First-principles data

1. pseudomorphic Ni on graphene: rev-vdW-DF2 (remark: the same calculation in r2SCAN+rVV10 missed its lab check on wetting; the program warned about an electronic state) adsorption energy per atom of the first monolayer, free-atom reference (positive = exothermic) 3.56 eV
2. pseudomorphic V on Mo(100): GGA-PBEsol (remark: the same calculation in r2SCAN+rVV10 missed its lab check on wetting; the program warned about an electronic state) adsorption energy per atom of the first monolayer, free-atom reference (positive = exothermic) 6.42 eV